Crystal  Functional  Shortest bond from adsorbate C to surface Ir [Å]  Shortest bond from adsorbate N to surface Ir [Å]  Longest C-N bond length within the adsorbate [Å]  C-C bond length within the adsorbate [Å]
CH3NC(CH3)NCH on Ir(111)  rev-vdW-DF2  2.01  2.07  1.46  1.50